First-principles data

At the B2GP-PLYP-D3(BJ)//ωB97X-D3(BJ) level, the electron-induced heterolytic cleavage CoHF → CoF⁺ + H⁻ in the gas phase (remark: not checked against measurements) shows a thermochemical threshold Eth(0 K) of 11.04 eV. According to CCSD(T)//ωB97X-D3(BJ), the gas-phase ion-pair formation e⁻ + PHMe2 → PMe2⁺ + H⁻ + e⁻ (remark: not checked against measurements) has a thermochemical threshold Eth(0 K) of 10.60 eV. At the CCSD(T)//ωB97X-D3(BJ) level, the gas-phase ion-pair formation e⁻ + dmbd → CH3C(CH2)C(CH)CH3⁺ (rearranged) + H⁻ + e⁻ (parent molecule: 2,3-dimethyl-1,3-butadiene) (remark: not checked against measurements) shows a thermochemical threshold Eth(0 K) of 10.36 eV. At the B2GP-PLYP-D3(BJ)//ωB97X-D3(BJ) level, the gas-phase dissociative electron attachment e⁻ + SiI(OMe) → Si(OMe)⁻ + I (remark: not checked against measurements) shows a thermochemical threshold Eth(0 K) of 2.76 eV. According to B2GP-PLYP-D3(BJ)//ωB97X-D3(BJ), the gas-phase dissociative electron attachment e⁻ + Al(vinyl)Cl2 → Al(vinyl)Cl⁻ + Cl (remark: not checked against measurements) has a thermochemical threshold Eth(0 K) of 3.48 eV. According to PBE0-D3(BJ)//ωB97X-D3(BJ), the gas-phase dissociative ionization e⁻ + B(GeH3)Cl2 → B(GeH3)Cl + Cl⁺ + 2 e⁻ (remark: not checked against measurements) has a thermochemical threshold Eth(0 K) of 18.01 eV. At the ωB97M-V//ωB97X-D3(BJ) level, the gas-phase dissociative electron attachment e⁻ + MoCp2H2 → MoCp2H + H⁻ (remark: not checked against measurements) shows a thermochemical threshold Eth(0 K) of 2.01 eV. At the PBE0-D3(BJ)//ωB97X-D3(BJ) level, the reaction NbOF(g) + e⁻ → NbO(g) + F⁻(g) (remark: not checked against measurements) shows a thermochemical threshold Eth(0 K) of 2.41 eV. At the PBE0-D3(BJ)//ωB97X-D3(BJ) level, the process CHFBr(g) + e⁻ → CHBr(g) + F⁺(g) + 2e⁻ (remark: not checked against measurements; a ground state's spin is unsure) shows a thermochemical threshold Eth(0 K) of 22.47 eV. At the r2SCAN-D4//ωB97X-D3(BJ) level, the gas-phase dissociative electron attachment e⁻ + Cu(vtms) → Cu⁻ + SiMe3(vinyl) (vtms: vinyltrimethylsilane) (remark: not checked against measurements) shows a thermochemical threshold Eth(0 K) of -0.54 eV. According to PBE0-D3(BJ)//ωB97X-D3(BJ), the gas-phase dissociative ionization e⁻ + i-C3F7CN → (CF3)2CCN⁺ + F + 2 e⁻ (parent molecule: heptafluoroisobutyronitrile) has a thermochemical threshold Eth(0 K) of 14.93 eV. At the r2SCAN-D4//ωB97X-D3(BJ) level, the gas-phase dissociative ionization e⁻ + WH2F3 → WH2F2 + F⁺ + 2 e⁻ (remark: not checked against measurements; a ground state's spin is unsure) shows a thermochemical threshold Eth(0 K) of 22.45 eV.